Calculated properties

[r²SCAN] amorphous Fe41Co38P21 (remark: a learned potential made the glass): density ρ = 7.57 g/cm3
[r²SCAN+rVV10] La0.5Nb0.37Ta0.13Ox glass (remark: a learned potential made the glass): constant-volume specific heat (harmonic approximation, 100 K) = 0.172 kJ/(kg K), constant-volume specific heat (harmonic approximation, 150 K) = 0.245 kJ/(kg K), constant-volume specific heat (harmonic approximation, 200 K) = 0.299 kJ/(kg K), constant-volume specific heat (harmonic approximation, 250 K) = 0.338 kJ/(kg K), constant-volume specific heat (harmonic approximation, 300 K) = 0.367 kJ/(kg K), constant-volume specific heat (harmonic approximation, 400 K) = 0.403 kJ/(kg K)
[r²SCAN+rVV10] amorphous Sn67In24Zn9 oxide (remark: a learned potential made the glass): clamped-ion relative permittivity = 4.36, static relative permittivity = 16.5
[r²SCAN+rVV10] W0.4Pb0.36Te0.24Ox glass (remark: a learned potential made the glass; this method failed its lab check; its conductivities tend to be low): thermal conductivity at 600 K from Allen-Feldman theory = 0.456 W m⁻¹ K⁻¹
[r²SCAN+rVV10] silicon-boron-nitrogen glass (23 at.% Si, 58 at.% B and 19 at.% N, 2.611 g/cm3) (remark: a learned potential made the glass; this method failed its lab check; its conductivities tend to be low): thermal conductivity at 100 K from Allen-Feldman theory = 0.440 W m⁻¹ K⁻¹, thermal conductivity at 150 K from Allen-Feldman theory = 0.700 W m⁻¹ K⁻¹, thermal conductivity at 200 K from Allen-Feldman theory = 0.896 W m⁻¹ K⁻¹, thermal conductivity at 250 K from Allen-Feldman theory = 1.04 W m⁻¹ K⁻¹, thermal conductivity at 400 K from Allen-Feldman theory = 1.27 W m⁻¹ K⁻¹, thermal conductivity at 500 K from Allen-Feldman theory = 1.35 W m⁻¹ K⁻¹
[HSE06] scandium-oxygen glass (40 at.% Sc and 60 at.% O), interstitial N, site average (remark: this method failed its lab check; a learned potential made the glass): (1+/3-) transition level above the valence band = 2.79 eV, (1+/3-) transition level below the conduction band = 2.67 eV
[r²SCAN+rVV10] amorphous Ge35Sb21Se44 (remark: a learned potential made the glass): constant-volume specific heat (harmonic approximation, 100 K) = 0.210 kJ/(kg K), constant-volume specific heat (harmonic approximation, 150 K) = 0.247 kJ/(kg K), constant-volume specific heat (harmonic approximation, 200 K) = 0.264 kJ/(kg K), constant-volume specific heat (harmonic approximation, 250 K) = 0.273 kJ/(kg K), constant-volume specific heat (harmonic approximation, 300 K) = 0.278 kJ/(kg K), constant-volume specific heat (harmonic approximation, 400 K) = 0.283 kJ/(kg K)
[r²SCAN with HSE06's shift] La0.62Hf0.31Si0.07Ox glass (remark: a learned potential made the glass): calculated Tauc gap = 5.267 eV, refractive index n at λ = 633 nm = 2.049
[r²SCAN+rVV10] Al0.6Zn0.27P0.13Ox glass (remark: a learned potential made the glass): density ρ = 3.45 g/cm3
[r²SCAN+rVV10] Te0.66As0.22Se0.12 glass (remark: a learned potential made the glass): constant-volume specific heat (harmonic approximation, 100 K) = 0.183 kJ/(kg K), constant-volume specific heat (harmonic approximation, 150 K) = 0.204 kJ/(kg K), constant-volume specific heat (harmonic approximation, 200 K) = 0.213 kJ/(kg K), constant-volume specific heat (harmonic approximation, 250 K) = 0.217 kJ/(kg K), constant-volume specific heat (harmonic approximation, 300 K) = 0.220 kJ/(kg K), constant-volume specific heat (harmonic approximation, 400 K) = 0.223 kJ/(kg K)
[r²SCAN] amorphous C55Si45 at 2.660 g/cm³ (remark: a learned potential made the glass): static relative permittivity = 11.387
[r²SCAN] amorphous Zr70B30 (remark: a learned potential made the glass): constant-volume specific heat (harmonic approximation, 500 K) = 0.350 kJ/(kg K), constant-volume specific heat (harmonic approximation, 600 K) = 0.356 kJ/(kg K)